Formula, Case, Theory, Remark, Result
reaction AlH(MeCp)* → Al(MeCp)* + H* on Al/Sc-terminated Al3Sc(111), -, RPBE//rev-vdW-DF2, this method puts whole depositions too far uphill, reaction energy (each species adsorbed separately) -0.25 eV
a-Al₂O₃ (7.2 OH/nm²), "reaction [C4H9O3P]H* + Hf(NMe2)4 → [C4H9O3P]Hf(NMe2)3* + HNMe2 (Hf(NMe2)4 = tetrakis(dimethylamido)hafnium) at a full inhibitor layer of butylphosphonic acid (bound by BuPO3H2 + OH* → PC4H10O3* + H2O; 5.4 per nm²), less one molecule per cell,, supercell area of 1.11 nm²", HSE06-D3(BJ)//r²SCAN+rVV10, not checked against measurements; one patch of a glass that a learned potential made; the reference layer relaxed to a lower form; the slab has a lower form, reaction energy (from the separated reactants to the adsorbed products) -2.05 eV; reaction energy (from the separated reactants to the separated products) -1.88 eV
amorphous Si₃N₄ with NH₂ and NH surface densities of 4.3 and 4.3 nm⁻², "etch step (*N)2SiF2 + HF(g) + NH3(g) → (*N)SiF3 + *NH + NH3(g) (HF breaking the Si-N back bond, with NH3 as the proton's relay; once the site has reacted with 1 HF), cleavage of the 1.75 Å bond of the Si initially coordinated by F at 1.59 and 1.61 Å and N at 1.73 and 1.75 Å, cell area 1.16 nm²", RPBE//r²SCAN+rVV10, "not checked against measurements; its edge-sharing tetrahedra may be unusually reactive; one patch of a glass that a learned potential made; one site of one small amorphous model; the surface is metastable, as it has a lower form", "reaction energy (from the separated reactants to the separated products) -1.10 eV; reaction energy (from the separated reactants to the adsorbed products, before desorption) -1.20 eV; desorption energy of the gaseous product 0.10 eV"
"Si₂N₂O (amorphous, surface groups per nm²: 1.7 NH₂, 3.4 OH, 3.4 NH)", "etch step (*NH)2(*O)Si(OH) + HF(g) + H2O(g) → (*NH)(*O)SiF(OH) + *NH2 + H2O(g) (HF breaking the Si-N back bond, with H2O as the proton's relay), cleavage of the 1.73 Å bond of the Si initially coordinated by O at 1.62 and 1.66 Å and N at 1.70 and 1.73 Å, cell area 1.18 nm²", RPBE//r²SCAN+rVV10, "not checked against measurements; its edge-sharing tetrahedra may be unusually reactive; one patch of a glass that a learned potential made; one site of one small amorphous model; the surface is metastable, as it has a lower form", "reaction energy (from the separated reactants to the separated products) -0.54 eV; reaction energy (from the separated reactants to the adsorbed products, before desorption) -0.84 eV; desorption energy of the gaseous product 0.30 eV"
the reaction Si2Cl6* → 2 SiCl3* on Si-terminated TaSi2(10-12), -, r²SCAN+rVV10//rev-vdW-DF2, not checked against measurements, reaction energy (each species adsorbed separately) -1.26 eV
"H abstraction from adsorbed AlH₂(N(CH₃)₃), giving AlH(N(CH₃)₃)* + H*, on Mo(110)", -, rev-vdW-DF2, this method puts whole depositions too far uphill, reaction energy (each species adsorbed separately) -0.19 eV
"dissociation of SiClOC(CH₃)(CHC(CH₃)(O))* into acac* and SiCl* on Si-terminated RhSi(011) (MnP structure, b < a < c setting)", acac: acetylacetonate, RPBE//rev-vdW-DF2, not checked against measurements, reaction energy (each species adsorbed separately) 0.89 eV
decomposition of surface-bound CH₃CHCH₂ to surface-bound CH₂CHCH₂ and hydrogen adatom on Ir(211), -, rev-vdW-DF2, not checked against measurements, reaction energy (each species adsorbed separately) -0.81 eV
reaction H2* → 2 H* on Si-terminated CoSi2(111) precovered with 13.5 Si per nm², A = 1.12 nm², r²SCAN+rVV10//rev-vdW-DF2, not checked against measurements, reaction energy (each species adsorbed separately) -0.98 eV
the reaction Al(CH3)2Cl2* → Al(CH3)2Cl* + Cl* on Al-terminated θ-CuAl2(001), -, RPBE//rev-vdW-DF2, this method puts whole depositions too far uphill, reaction energy (each species adsorbed separately) -0.15 eV
a-SiO₂ (4.1 OH/nm²), "reaction O-[C8H11O2Si]* + HfCp(NMe2)3 → O-Hf(C5H5)(NMe2)2* + [C8H11O2Si]NMe2 (HfCp(NMe2)3 = (cyclopentadienyl)tris(dimethylamido)hafnium) at a full inhibitor layer of trimethoxy(phenyl)silane (bound by SiPh(OMe)3 + H* → SiC8H11O2* + CH4O; 2.1 per nm²), less one molecule per cell,, supercell area of 1.45 nm²", optB88-vdW//r²SCAN+rVV10, not checked against measurements; one patch of a glass that a learned potential made; the reference layer relaxed to a lower form; the slab has a lower form, reaction energy (from the separated reactants to the adsorbed products) -0.34 eV; reaction energy (from the separated reactants to the separated products) 0.07 eV
H-covered Si(110) with one adatom bound to each topmost Si, "etch step F2(g) → F (on a further H) + F (on the site's neighbour Si), with the surface's Si-H parted, which frees HF (the first reaction of F2 near the Si-Si chain bond of (*Si)(*SiH)2SiF), in-plane cell area of 1.25 nm²", r²SCAN+rVV10, not checked against measurements, reaction energy (from the separated reactants to the product) -6.93 eV
cleavage of CH₃ from Si(CH₃)₂(OC(CH₃)(CHC(CH₃)(O))) to form Si(CH₃)(OC(CH₃)(CHC(CH₃)(O))) on Ru(0001) (reactant and both products adsorbed), -, r²SCAN+rVV10//rev-vdW-DF2, not checked against measurements, reaction energy (each species adsorbed separately) -0.48 eV
the reaction CH2NH2* → CHNH2* + H* on Mo/Si-terminated tetragonal MoSi2(110), -, RPBE//rev-vdW-DF2, not checked against measurements, reaction energy (each species adsorbed separately) 0.36 eV
"H/O/TiN(111) with a full O layer on the next-layer N sites and an H:O ratio of 1:3, H sitting on O", "reaction O-H* + Mo(cht)(CO)3 → O-Mo(CO)3(cht·H)* (Mo(cht)(CO)3 = tricarbonyl(cycloheptatriene)molybdenum), supercell area of 0.93 nm²", r²SCAN+rVV10, not checked against measurements; a structure isn't fully relaxed, "reaction energy (from the separated reactants to the adsorbed products, with the surface annealed) -0.56 eV"
the reaction AlH(acac)* → Al(acac)* + H* on Al/Co-terminated CoAl(110), acac: acetylacetonate, optB88-vdW//rev-vdW-DF2, this method puts whole depositions too far uphill, reaction energy (each species adsorbed separately) -0.06 eV
elementary step *AlH₂(acac) → *AlH₂ + *acac on the Al/Ni termination of NiAl(110), acac: acetylacetonate, optB88-vdW//rev-vdW-DF2, this method puts whole depositions too far uphill, reaction energy (each species adsorbed separately) 0.98 eV
"transfer of one H atom from adsorbed cyclo[CH₂CH₂CH₂CHCH] to the surface, giving cyclo[CH₂CH₂CHCHCH]*, on the silicon-terminated (101̄2) facet of NbSi₂", -, r²SCAN+rVV10//rev-vdW-DF2, not checked against measurements, reaction energy (each species adsorbed separately) -0.14 eV
reaction Mo(CH3C(CH2)(CH3)N)((CH3)3CN)* → Mo((CH3)3CN)* + CH3C(CH2)(CH3)N* on Si-terminated Mo3Si(110), -, r²SCAN+rVV10//rev-vdW-DF2, this method puts whole depositions too far uphill, reaction energy (each species adsorbed separately) 0.00 eV
"hydroxylated (1̄11) surface of monoclinic ZrO₂, with 4.5 bridging OH groups per nm²", "reaction O-H* + Hf(NMe2)4 → O-Hf(NMe2)3* + HNMe2 (Hf(NMe2)4 = tetrakis(dimethylamido)hafnium) at a full inhibitor layer of butanethiol (bound by BuSH + OH* → C4H9S* + H2O; 3.0 per nm²), less one molecule per cell,, supercell area of 1.33 nm²", r²SCAN+rVV10, not checked against measurements, reaction energy (from the separated reactants to the adsorbed products) -1.26 eV
(010) YF₃, "ligand transfer F* + Hhfac → hfac* + HF, which hands hfac to a top Y atom (originally bonded to 8 F), cell area 1.66 nm²", RPBE//r²SCAN+rVV10, not checked against measurements; the product has a lower form, reaction energy (from the separated reactants to the separated products) 1.13 eV; desorption energy of the gaseous product 0.33 eV
the reaction CH2CHC* → CHCHC* + H* on Al-terminated Al3Ta(110), -, r²SCAN+rVV10//rev-vdW-DF2, not checked against measurements, reaction energy (each species adsorbed separately) 0.35 eV
the reaction SiHOH* → SiOH* + H* on Si-terminated tetragonal WSi2(112), -, RPBE//rev-vdW-DF2, not checked against measurements, reaction energy (each species adsorbed separately) -0.18 eV
bare C54-TiSi₂(001) slab, "reaction HfCp2Me2 → Hf(C5H5)Me2* + C5H5* (HfCp2Me2 = bis(cyclopentadienyl)dimethylhafnium), supercell area of 1.57 nm²", r²SCAN+rVV10, not checked against measurements; other bonds change too; the slab has a lower form, reaction energy (from the separated reactants to the adsorbed products) -2.45 eV
CH₃NH₂* → CH₃* + NH₂* over the Si-terminated (011) facet of PtSi (b < a < c), -, r²SCAN+rVV10//rev-vdW-DF2, not checked against measurements, reaction energy (each species adsorbed separately) -1.47 eV
"amorphous WO₃ surface bearing 4.1 OH groups per square nanometer, a model of the native oxide on W metal", "reaction OH* + Hacac → acac* + H2O (Hacac = acetylacetone (enol)), supercell area of 1.46 nm²", rev-vdW-DF2//r²SCAN+rVV10, not checked against measurements; one patch of a glass that a learned potential made; other bonds change too, reaction energy (from the separated reactants to the adsorbed products) 0.08 eV; reaction energy (from the separated reactants to the separated products) 0.65 eV; desorption energy of the gaseous product 0.57 eV
amorphous MoO₃ with 4.1 OH/nm² (model of the native oxide on Mo), "reaction [C2H3O2]* + HfCl4 → Cl* + [C2H3O2]HfCl3* at a full inhibitor layer of acetic acid (bound by AcOH + OH* → C2H3O2* + H2O; 4.1 per nm²), supercell area of 1.46 nm²", r²SCAN+rVV10, "not checked against measurements; a surface atom is drawn up, over an unknown barrier; in the adsorbed product the ligand only bridges to the surface; one patch of a glass that a learned potential made; other bonds change too; the reference layer relaxed to a lower form", reaction energy (from the separated reactants to the adsorbed products) -1.26 eV
amorphous HfO2 with 6.7 OH per nm², "reaction [C6H5N]H* + Hf(NEtMe)4 → [C6H5N]Hf(NEtMe)3* + HNEtMe (Hf(NEtMe)4 = tetrakis(ethylmethylamido)hafnium) at a full inhibitor layer of aniline (bound by aniline + OH* → C6H6N* + H2O; 4.2 per nm²), 1.19 nm² cell", rev-vdW-DF2//r²SCAN+rVV10, not checked against measurements; one patch of a glass that a learned potential made, reaction energy (from the separated reactants to the adsorbed products) 1.89 eV; reaction energy (from the separated reactants to the separated products) 1.28 eV
Cu2O(100) with 5.6 bridging OH per nm² (a model of copper's native oxide), "reaction O-H* + MoCp2H2 → O-MoH2(C5H5)* + CpH (with that O pulled off the surface; MoCp2H2 = bis(cyclopentadienyl)dihydridomolybdenum), 1.43 nm² cell", r²SCAN+rVV10, not checked against measurements; other bonds change too, reaction energy (from the separated reactants to the adsorbed products) -0.12 eV; reaction energy (from the separated reactants to the separated products) 0.08 eV; desorption energy of the gaseous product 0.20 eV
MoNI₂* → MoI₂* + N* on the Mo/N-terminated β-Mo₂N(001) surface, -, rev-vdW-DF2, this method puts whole depositions too far uphill; the program warned about an electronic state, reaction energy (each species adsorbed separately) 0.06 eV
AlN(0001) with three NH₂ and one NH₃ per four surface Al atoms, "reaction N-H* + Ru(dmpd)2 → N-Ru(dmpd)* + Hdmpd (Ru(dmpd)2 = bis(2,4-dimethylpentadienyl)ruthenium), supercell area of 1.00 nm²", ωB97M-V//r²SCAN+rVV10, not checked against measurements; the polar slab has an unscreened field, "reaction energy (from the separated reactants to the adsorbed products) 1.78 eV; reaction energy (from the separated reactants to the separated products) 3.04 eV; reaction energy (from the separated reactants to the separated products, with the surface annealed) -0.29 eV; desorption energy of the gaseous product 1.26 eV"
reaction Ir(acac)(CO)* → Ir(acac)* + CO* on Si-terminated IrSi(011) (axes b < a < c), acac: acetylacetonate, rev-vdW-DF2, this method puts whole depositions too far uphill, reaction energy (each species adsorbed separately) 1.07 eV